Calculated properties

SrScGe in P4/nmm by r²SCAN => ε″ (interband, 0.5 eV) 10, ε″ (interband, 0.75 eV) 9.0, ε″ (interband, 1 eV) 9.8, ε″ (interband, 1.25 eV) 6.7, ε″ (interband, 1.5 eV) 8.3, ε″ (interband, 2 eV) 16
CrMn4Co3 in P4/mmm by r²SCAN => ε″ (interband, 0.5 eV) 80, ε″ (interband, 0.75 eV) 45, ε″ (interband, 1 eV) 30, ε″ (interband, 1.25 eV) 26, ε″ (interband, 1.5 eV) 23, ε″ (interband, 2 eV) 21
TiZn4 in Imma by r²SCAN => ε″ (interband, 3 eV) 12, ε″ (interband, 5 eV) 13
LaRuGeN in P4/nmm by r²SCAN => ε″ (interband, 0.5 eV) 31, ε″ (interband, 0.75 eV) 24, ε″ (interband, 1 eV) 11, ε″ (interband, 1.25 eV) 8.6, ε″ (interband, 1.5 eV) 5.0, ε″ (interband, 2 eV) 11